Computed values

BeCa3O4 (I-42m) / r2SCAN+D3(BJ) (remark: doubtful) / directionally averaged hole effective mass (harmonic mean): 5.266 m₀
eta-Ti3N2 (R-3m), at 15 GPa / MACE-MPA-0 (machine-learned potential) / min. optical phonon freq. at Γ (imag. as negative): 177.9 cm^-1
Be2Zn3SSe4 (R3m), at 4 GPa / HSE06 / mean atomic volume: 19 Å^3/atom
Ba3InO (Pm-3m) / LDA+U / K_0: 41 GPa
KAg2SbSe4 (I-42m), +1% biaxial strain in the (100) plane / r2SCAN-L / calculated band-gap energy: 0.3 eV
ordered Mg0.5Zn0.5Se (P-4m2), at 4 GPa / r2SCAN / calculated lowest direct bandgap: 2.691 eV
HgScOSe (C2/m) / r2SCAN / K_0: 46 GPa
BaSiN2 (I-42d), +2.4% biaxial strain in the (110) plane / r2SCAN / min. optical phonon freq. at Γ (imag. as negative): 44.57 cm^-1 / orientationally averaged electronic relative permittivity ε_r,∞: 5.622 / zero-frequency electronic refractive index (directional average): 2.371
Cd4SSe2Te (R3m), on the lattice of Hg4SSe2Te / HSE06 / calculated lowest direct bandgap: 0.807 eV
CdZn2S3 (P3m1), +0.8% biaxial strain in the (11-20) plane / PBEsol / directionally averaged hole effective mass (harmonic mean): 0.396 m₀ / energy difference ΔE with respect to the unstrained lattice: 0.875 meV per atom / average in-plane stress (tensile positive): 1.000 GPa
YHfSb (P4/nmm) / r2SCAN+SOC / calculated band-gap energy: 0.0 eV
B3Al2N3P2 (R3m) / PBEsol / formation enthalpy: -0.4 eV atom⁻¹